Simulation summary

* Ba2Zn3TlSn4 (space group P-4m2): SOGGA11 (remark: doubtful) electronic DOS in a window of about ±0.4 eV centered on the Fermi energy 0.283 states/eV per atom
* tetragonal Sc3As2Te (space group I4/mmm, #139): DFT-LDA electronic DOS in a window of about ±0.4 eV centered on the Fermi energy 0.376 states/eV per atom
* hexagonal CaHfCu4Al2 (space group P-6m2, #187), Ti dopant on a Hf site, 1 in 4: hybrid DFT (HSE06) electronic DOS in a window of about ±0.4 eV centered on the Fermi energy 0.338 states/eV per atom
* hexagonal YSi2, Na dopant on a Si site, 6.25% Na: DFT (r2SCAN) (remark: doubtful) electronic DOS in a window of about ±0.4 eV centered on the Fermi energy 0.459 states/eV per atom